{"compound": "Al₃Ga₄P₃Sb₄", "space_group": "R3m", "system": "-1.6% equibiaxial strain in (0001)", "method": "DFT (PBEsol)", "E(ε) − E(0) [meV atom⁻¹]": 5.737, "half-trace of the in-plane stress tensor (compression negative) [GPa]": -2.280}
{"compound": "rhombohedral AlBiO₃", "space_group": "R3c", "system": "uniaxial strain ∥ [11-20]: +2.4%", "method": "DFT (r2SCAN)", "E(ε) − E(0) [meV atom⁻¹]": 4.066, "applied uniaxial stress (σ > 0 for tension) [GPa]": 5.144}
{"compound": "cubic BaTiO3", "space_group": "Pm-3m", "system": "+3% shear strain between [001] and [110]", "method": "PET-MAD-S 1.6 (machine-learned potential)", "E(ε) − E(0) [meV atom⁻¹]": 4.568, "shear stress component [GPa]": 3.801}
{"compound": "N₂OZr₂", "space_group": "I4/mmm", "system": "+3% equibiaxial strain in (100)", "method": "SCAN+rVV10", "E(ε) − E(0) [meV atom⁻¹]": 17.97, "half-trace of the in-plane stress tensor (compression negative) [GPa]": 5.776}
{"compound": "O₁₂Sn₃SrTi₄", "space_group": "Amm2", "system": "uniaxial strain ∥ [010]: -1.5%", "method": "DFT (r2SCAN)", "E(ε) − E(0) [meV atom⁻¹]": 1.207, "applied uniaxial stress (σ > 0 for tension) [GPa]": -1.970}
{"compound": "ordered Ba₀.₂₅Sr₀.₇₅O₂", "space_group": "Pmm2", "system": "sheared by +3.38% between the [001] and [100] axes", "method": "PET-MAD-S 1.6 (machine-learned potential)", "remark": "doubtful: it relaxed to a cell whose proportions differ from the given one's by over 8%", "E(ε) − E(0) [meV atom⁻¹]": 2.628, "shear stress component [GPa]": 1.370}
{"compound": "wurtzite BP", "space_group": "P63mc", "system": "+6.75% shear strain between [1-100] and [11-20]", "method": "DFT (LDA)", "E(ε) − E(0) [meV atom⁻¹]": 29.12, "shear stress component [GPa]": 12.15}
{"compound": "BiI₆KMg", "space_group": "P312", "system": "+1.5% equibiaxial strain in (0001)", "method": "PET-OMAD-S (machine-learned potential)", "E(ε) − E(0) [meV atom⁻¹]": 1.476, "half-trace of the in-plane stress tensor (compression negative) [GPa]": 0.397}
{"compound": "TeZr", "space_group": "P-6m2", "system": "uniaxial strain ∥ [1-100]: +1.5%", "method": "PET-MAD-S 1.6 (machine-learned potential)", "E(ε) − E(0) [meV atom⁻¹]": 1.824, "applied uniaxial stress (σ > 0 for tension) [GPa]": 1.520}
{"compound": "ordered ZrTa₀.₅Nb₀.₅Ge", "space_group": "Immm", "system": "+1.2% equibiaxial strain in (001)", "method": "DFT (PBEsol)", "E(ε) − E(0) [meV atom⁻¹]": 5.303, "half-trace of the in-plane stress tensor (compression negative) [GPa]": 3.849}
{"compound": "AsNb", "space_group": "I4₁md", "system": "sheared by +2.25% between the [001] and [110] axes", "method": "r2SCAN-L", "E(ε) − E(0) [meV atom⁻¹]": 2.150, "shear stress component [GPa]": 1.725}
{"compound": "CdZnS2", "space_group": "P-4m2", "system": "+0.8% biaxial strain in the (110) plane", "method": "vdW-DF-cx", "E(ε) − E(0) [meV atom⁻¹]": 0.556, "half-trace of the in-plane stress tensor (compression negative) [GPa]": 0.461}
{"compound": "Ag₂CdGeTe₄", "space_group": "I-42m", "system": "uniaxial strain ∥ [100]: -1.5%", "method": "DFT (r2SCAN)", "E(ε) − E(0) [meV atom⁻¹]": 0.577, "applied uniaxial stress (σ > 0 for tension) [GPa]": -0.362}
{"compound": "Fe₃Ge", "space_group": "Fm-3m", "system": "(110)-plane biaxial strain: +2%, cell clamped out of plane", "method": "DFT (PBEsol)", "remark": "doubtful", "E(ε) − E(0) [meV atom⁻¹]": 13.61}
{"compound": "C₆HF₅O", "space_group": "Cc", "system": "uniaxial strain ∥ [100]: -1%", "method": "rVV10", "E(ε) − E(0) [meV atom⁻¹]": 0.054, "applied uniaxial stress (σ > 0 for tension) [GPa]": -0.135}
{"compound": "Hf2NbAl", "space_group": "Cmcm", "system": "-3% uniaxial strain along [001], other dimensions held", "method": "MACE-MPA-0 (machine-learned potential)", "E(ε) − E(0) [meV atom⁻¹]": 12.33, "applied uniaxial stress (σ > 0 for tension) [GPa]": -7.223}
{"compound": "ScNi2Pt2Au", "space_group": "Imm2", "system": "+2.4% biaxial strain in the (001) plane, other dimensions held", "method": "PET-MAD-S 1.6 (machine-learned potential)", "E(ε) − E(0) [meV atom⁻¹]": 18.93, "half-trace of the in-plane stress tensor (compression negative) [GPa]": 7.911}
{"compound": "CdGeNSr₂", "space_group": "P2₁/m", "system": "-2% equibiaxial strain in (001)", "method": "r2SCAN+D3(BJ)", "remark": "doubtful", "E(ε) − E(0) [meV atom⁻¹]": 6.776}
{"compound": "ordered InSe₀.₅S₀.₅", "space_group": "P-6m2", "system": "+2% equibiaxial strain in (0001)", "method": "rev-vdW-DF2", "E(ε) − E(0) [meV atom⁻¹]": 5.373, "half-trace of the in-plane stress tensor (compression negative) [GPa]": 1.476}
{"compound": "ordered MgGe₀.₅Si₀.₅O₃", "space_group": "Cc", "system": "ε = +2.4% along [001], all other strain components zero", "method": "DFT (PBEsol)", "E(ε) − E(0) [meV atom⁻¹]": 4.075, "applied uniaxial stress (σ > 0 for tension) [GPa]": 5.495}
{"compound": "Ba2SnGeO6", "space_group": "P4/mmm", "system": "+2.4% biaxial strain in the (001) plane, other dimensions held", "method": "rSCAN", "E(ε) − E(0) [meV atom⁻¹]": 16.41, "half-trace of the in-plane stress tensor (compression negative) [GPa]": 8.206}
{"compound": "ordered Ga₀.₂Al₀.₈As₀.₈Sb₀.₂", "space_group": "Imm2", "system": "-1.5% equibiaxial strain in (001)", "method": "DFT (PBEsol)", "E(ε) − E(0) [meV atom⁻¹]": 3.618, "half-trace of the in-plane stress tensor (compression negative) [GPa]": -1.607}
{"compound": "AlPd₂Pt", "space_group": "Fmmm", "system": "ε = +2% along [100], all other strain components zero", "method": "EAM (force field)", "remark": "doubtful", "E(ε) − E(0) [meV atom⁻¹]": 4.263, "applied uniaxial stress (σ > 0 for tension) [GPa]": 4.461}
{"compound": "Cu₁₂Ga₃Ge", "space_group": "Fmm2", "system": "-0.5% equibiaxial strain in (100)", "method": "MACE-MPA-0 (machine-learned potential)", "E(ε) − E(0) [meV atom⁻¹]": 0.429, "half-trace of the in-plane stress tensor (compression negative) [GPa]": -1.098}
{"compound": "CSi₅Sn₂", "space_group": "I-4", "system": "+2.4% equibiaxial strain in (001)", "method": "GFN1-xTB (tight binding)", "E(ε) − E(0) [meV atom⁻¹]": 8.678, "half-trace of the in-plane stress tensor (compression negative) [GPa]": 2.803}
{"compound": "CoMoRu", "space_group": "Amm2", "system": "+1% equibiaxial strain in (001)", "method": "MACE-MPA-0 (machine-learned potential)", "E(ε) − E(0) [meV atom⁻¹]": 3.628, "half-trace of the in-plane stress tensor (compression negative) [GPa]": 4.258}
{"compound": "Hf2Ti4NiSb", "space_group": "Pm", "system": "+0.8% biaxial strain in the (100) plane", "method": "CHGNet 0.3.0 (machine-learned potential)", "E(ε) − E(0) [meV atom⁻¹]": 1.507, "half-trace of the in-plane stress tensor (compression negative) [GPa]": 1.700}
{"compound": "AgAu₂In₂Sn", "space_group": "R3m", "system": "-1.2% equibiaxial strain in (0001)", "method": "DFT (r2SCAN)", "remark": "doubtful", "E(ε) − E(0) [meV atom⁻¹]": 1.897}
{"compound": "Pb4SSe2Te", "space_group": "F222", "system": "-1.5% biaxial strain in the (110) plane", "method": "DFT (r2SCAN)", "E(ε) − E(0) [meV atom⁻¹]": 4.222, "half-trace of the in-plane stress tensor (compression negative) [GPa]": -1.505}
{"compound": "CdCl₆RbSb", "space_group": "P312", "system": "+1.2% equibiaxial strain in (0001)", "method": "MACE-MPA-0 (machine-learned potential)", "E(ε) − E(0) [meV atom⁻¹]": 0.873, "half-trace of the in-plane stress tensor (compression negative) [GPa]": 0.337}
{"compound": "Ge₂La₂N₂PdPt", "space_group": "P-4m2", "system": "uniaxial strain ∥ [110]: -0.8%", "method": "PET-OMat-S (machine-learned potential)", "E(ε) − E(0) [meV atom⁻¹]": 0.412, "applied uniaxial stress (σ > 0 for tension) [GPa]": -0.987}
{"compound": "CrN₄Ta₄W₃", "space_group": "I4mm", "system": "-1.5% equibiaxial strain in (001)", "method": "DFT (r2SCAN)", "remark": "doubtful", "E(ε) − E(0) [meV atom⁻¹]": 11.15}